Simulation summary

4H-SiC(0001) with each top Si singly capped by H, 12.2 H per nm² of which are replaced by Br, 0.98 nm² supercell by r²SCAN+rVV10 (remark: a rebuilt layer, which a real surface needn't reach; on the hexagonally stacked one of this polytype's two terraces) → mean net atomic charge (Bader) before modification, surface Si that gains 1 added Br neighbors 2.87 e, final-state mean Bader charge of surface silicon bonded to 1 added Br 2.86 e, avg. Si-C back bond length, surface before modification, intact bonds, surface Si with 1 added Br 1.879 Å, final mean length of surviving Si–C back bonds at surface Si coordinated by 1 added Br 1.881 Å
clean Ru(10-10) surface after uptake of 8.7 Cl atoms/nm², 0.92 nm² supercell by r²SCAN+rVV10 (remark: r2SCAN+rVV10's magnetism here may be an artefact) → mean net atomic charge (Bader) before modification, surface Ru that gains 1 added Cl neighbors -0.03 e, final-state mean Bader charge of surface ruthenium bonded to 1 added Cl 0.14 e, d_bb(Ru–Ru), mean over intact back bonds, before modification, surface Ru bonded to 1 added Cl 2.642 Å, average length of the unbroken Ru–Ru back bonds after surface modification, for surface Ru atoms with 1 added Cl attached 2.643 Å
initially bare tetragonal SrTiO3(001), TiO2-ended, after replacing 5.0 O per nm² by 2 Br each, 1.21 nm² cell by r²SCAN+rVV10 (remark: a rebuilt layer, which a real surface needn't reach) → mean net atomic charge (Bader) before modification, surface Sr that gains 1 added Br neighbors 1.62 e, final-state mean Bader charge of surface strontium bonded to 1 added Br 1.61 e, avg. Sr-O back bond length, surface before modification, intact bonds, surface Sr with 1 added Br 2.694 Å, final mean length of surviving Sr–O back bonds at surface Sr coordinated by 1 added Br 2.753 Å
initially bare amorphous Al2O3, after replacing 2.7 O per nm² by S, 1.11 nm² cell by r²SCAN+rVV10 (remark: a rebuilt layer, which a real surface needn't reach; one patch of a glass that a learned potential made) → mean net atomic charge (Bader) before modification, surface Al that gains 1 added S neighbors 2.58 e, final-state mean Bader charge of surface aluminum bonded to 1 added S 2.52 e, avg. Al-O back bond length, surface before modification, intact bonds, surface Al with 1 added S 1.812 Å, final mean length of surviving Al–O back bonds at surface Al coordinated by 1 added S 1.802 Å
InP(110) surface carrying 12.2 adsorbed iodine atoms per nm², with no adsorbates beforehand, 1.47 nm² supercell by r²SCAN+rVV10 (remark: a lower structure may exist; a rebuilt layer, which a real surface needn't reach) → mean q_Bader(In) before modification, lifted surface In bonded to 3 added I atoms 0.87 e, Bader charge after modification (mean), lifted surface In bonded to 3 added I 1.07 e, mean bond length before surface treatment for the retained back bonds to phosphorus of a lifted surface indium atom binding 3 added I 2.509 Å, avg. In–P backbond length, post-modification (intact bonds only, raised surface In with 3 added I attached) 2.641 Å
initially bare Si(111), with adatoms and rest atoms (2×2), after adsorbing 3.9 I per nm², 1.53 nm² cell by r²SCAN+rVV10 (remark: a rebuilt layer, which a real surface needn't reach) → mean net atomic charge (Bader) before modification, surface Si that gains 1 added I neighbors 0.08 e, final-state mean Bader charge of surface silicon bonded to 1 added I 0.48 e, d_bb(Si–Si), mean over intact back bonds, before modification, surface Si bonded to 1 added I 2.413 Å, average length of the unbroken Si–Si back bonds after surface modification, for surface Si atoms with 1 added I attached 2.415 Å